{"formula": "hcp Ru(0001) / 7 Cl atoms nm⁻² / hcp Ru(0001)", "case": "bottom-to-top order, close-packed directions parallel", "xc": "r²SCAN", "remark": "an idealized interface", "net Bader charge per unit area of the Cl [e/nm²]": -3.7}
{"formula": "bcc Mo(110) / 7.5 Cl atoms per nm² / CsCl-type NiAl(110) junction", "case": "bottom-to-top order, 9:6 surface-cell match, maximum strain 2.5%, 16° twist between close-packed rows of successive crystals", "xc": "r²SCAN", "remark": "an idealized interface", "net Bader charge per unit area of the Cl [e/nm²]": -5.0}
{"formula": "interface between two C40 TaSi₂(0001) slabs with 6.7 interfacial Cl atoms per nm²", "case": "bottom-to-top order, close-packed directions parallel", "xc": "r²SCAN", "remark": "an idealized interface", "net Bader charge per unit area of the Cl [e/nm²]": -4.4}
{"formula": "(111)-oriented CoSi₂–Cl–CoSi₂ sandwich with Si-terminated CaF2-structure leads and 11.4 interlayer atoms per nm²", "case": "listed bottom first, close-packed rows parallel across the junction, the two leads twinned", "xc": "r²SCAN", "remark": "an idealized interface", "net Bader charge per unit area of the Cl [e/nm²]": -8.1}